an O vacancy near the interface of amorphous Al2O3 on amorphous InGa3Zn2O8, 3.2 Å into the amorphous Al2O3 from interface 1, at a site bonded to 4 Al
functional: r2SCAN
remark: one site in one model; one charge is only metastable; the same calculation in HSE06 missed its lab check
thermodynamic charge-state transition energy (+1/0) measured from the valence band top of amorphous InGa3Zn2O8: 3.10 eV